Calculated properties

crystal, case, method, remark, substitutional Sc energy relative to the most stable Sc site there [eV], energy of the Sc_Rh–V_Rh pair relative to the most stable Sc state there [eV], "interstitial or interstitialcy Sc defect energy, with the most stable Sc state there as zero [eV]"
Sc diffusion along the coincidence-site-lattice interface between Rh(111) and O-terminated α-quartz SiO2(0001), "domain-matched at 13:4 surface unit cells, 13.9° twist, SiO2 carrying strains of -1.5% and -1.5%", DFT-PBEsol, "the same calculation in r2SCAN missed its lab check; an idealized interface; metastable, as the host can rebuild around the defect", 0.10, 0.51, 0.00